Simulation summary

harmonic transition-state theory on rev-vdW-DF2 run on cyclo[C(C(C)(CH2))CCC(CH3)(O)CHCH]* + O* → cyclo[C(C(C)(CH))CCC(CH3)(O)CHCH]* + OH* on Ru(10-11) (remark: this method missed its lab check on barriers) finished: log10 of the forward rate constant in s⁻¹ at 200 °C, per site at unit coverages = -4.6, log10 of the forward rate constant in s⁻¹ at 300 °C, per site at unit coverages = -1.5, log10 of the forward rate constant in s⁻¹ at 400 °C, per site at unit coverages = 0.7, base-10 logarithm of the per-site reverse rate constant in s⁻¹ at 300 °C and unit coverages = 4.0
DFT-r2SCAN run on alpha-Al2O3, substitutional C impurity at the O site adjacent to a substitutional Ge impurity at the Al site, charge -1, C1 symmetry, atom: the defect's C, with 1 Ge and 3 Al as neighbours finished: largest principal self-force constant with all other atoms frozen = 46.6 eV/Å², middle eigenvalue of the on-site force-constant matrix with all other atoms held fixed = 33.8 eV/Å², on-site force constant along the softest direction (all other atoms fixed) = 16.3 eV/Å²